First-principles data

* triclinic SrBiVO5 (P-1), at T = 300 K: r²SCAN median free path (heat carriers) 24 nm, median speed (heat carriers) 2.3 km/s, median lifetime (heat carriers) 9.8 ps